DFT results

When the (100) surface of CrSi [P213] is calculated with r²SCAN, the surface formation energy is 1.9 J m-2.
We ran r²SCAN on the (01-14) Ni5Cu7 surface [P-3m1] and found that its WF is 4.9 eV.
When SrCa2Ti2O7 [I4/mmm] is calculated with HSE06, the calculated bandgap energy is 3.4 eV.
When the (001) LaNiSi2 surface [Cmcm] (non-spin-polarized) is calculated with r²SCAN, the WF is 3.7 eV.
When MgCdZn2Te4 [I-42m] is calculated with the study of doping limits (r2SCAN, against HSE06's band edges), the n-type dopability limit below the conduction-band minimum (CBM) is 0.11 eV, the p-type Fermi level limit above E_v is -0.18 eV and the minimum of the electron and hole doping limits is -0.18 eV.
When Cu2C3Se3 [P-1] is calculated with r²SCAN, the ρ is 4.97 g cm⁻³, the formation energy with respect to competing phases is 275 meV atom⁻¹, the cohesion energy is 4.60 eV per atom and the total DOS at the Fermi energy is 0.11 per eV per atom.
When W15CoB16 [C2] is calculated with r²SCAN, the cell volume per atom is 10 Å³ per atom.
We ran r2SCAN+rVV10 on AgIn3P2Te2 [P-4m2] and found that its net spin moment is 0.0 μB/atom.
We ran r²SCAN on LuIn17Al6O36 [P1] and found that its net spin moment is 0.0 μB/atom.
When the (10-10) surface of Zr6CuBi2 [P-62m] is calculated with r²SCAN, the WF is 3.8 eV.
We ran HSE06 with spin-orbit coupling where it matters, over all directions on Ga3AlN4 [Pm] and found that its m_e* is 0.24 m_e.
We ran r²SCAN on the (100) Mg7Sc16VO32 surface [P-43m] and found that its surface formation energy is 1.4 J m-2.